When tetragonal Ca2FeO3Cl [P4/nmm, tetragonal] is calculated with r²SCAN+U, the formation energy is -2.63 eV atom⁻¹.

When AlCrSbO6 [P42nm] is calculated with r²SCAN+U, the formation energy is -2.28 eV atom⁻¹.

When hexagonal KZnP [P6_3/mmc, hexagonal] is calculated with r²SCAN, the formation energy is -0.59 eV atom⁻¹.

We ran r²SCAN on monoclinic BaBiO2(NO3) [Cm, monoclinic] and found that its formation energy is -1.49 eV atom⁻¹.

We ran r²SCAN+rVV10 on rhombohedral Pb2O3 (lead sesquioxide) [R-3, rhombohedral] and found that its formation energy is -1.11 eV atom⁻¹. As measured, Pb2O3 (P21/c) has a formation enthalpy of -491.7 kJ/mol (298 K).

When orthorhombic Sc2TiO5 [Cmc2_1, orthorhombic] is calculated with r²SCAN, the formation energy is -3.66 eV atom⁻¹.

We ran r²SCAN+U on Mg2MoO4 [P4122] and found that its formation energy is -2.59 eV atom⁻¹.

We ran r²SCAN+U on orthorhombic LiNiAsO4 [Pnma, orthorhombic] and found that its formation energy is -1.69 eV atom⁻¹.

When triclinic Gd3Y5O12 [P1, triclinic] is calculated with r²SCAN, the formation energy is -3.81 eV atom⁻¹.

When monoclinic SrCoF6 [C2/m, monoclinic] is calculated with r²SCAN+U, the formation energy is -2.76 eV atom⁻¹.

We ran r²SCAN on cubic Ba2YAuO6 [Fm-3m, cubic] and found that its formation energy is -2.32 eV atom⁻¹.

We ran r²SCAN+rVV10 on tetragonal Ba2ZrTe2S2 [I4/mmm, tetragonal] and found that its formation energy is -2.05 eV atom⁻¹.

We ran r²SCAN+rVV10 on trigonal ordered Mg0.5Cd0.5Se [P3m1, trigonal] and found that its formation energy is -1.09 eV atom⁻¹.

We ran r²SCAN on monoclinic lanthanum oxyorthosilicate and found that its formation energy is -3.54 eV atom⁻¹.

When Al2GeO4(OH)2 [C2/c] is calculated with r²SCAN, the formation energy is -2.31 eV atom⁻¹.

When monoclinic Zr4C3 [C2/m, monoclinic] is calculated with r²SCAN, the formation energy is -0.82 eV atom⁻¹.